HSE gives the complex formed by a magnesium dopant on a gallium site and an iron dopant on a gallium site in monoclinic Ga2O3 (charge -1, spin 5/2, on the Ga site with 6 O at a mean 2.00 Å and the Ga site with 6 O at a mean 2.00 Å, about C1 symmetry, nucleus: O with 3 Ga at 1.85 to 2.09 Å and 1 Fe at 2.07 Å, 2.07 Å from the atom with the most spin) an isotropic ¹⁷O hyperfine coupling a of -9.87 MHz, an axial ¹⁷O hyperfine coupling b (A∥ = a + 2b) of -2.90 MHz, a quadrupole coupling eQVzz/h of ¹⁷O of -2.83 MHz, a field-gradient asymmetry η of 0.41, a net spin on the atom (in its Voronoi cell) of 0.082 electrons and a net s spin on the atom (in its PAW sphere) of 0.006 electrons.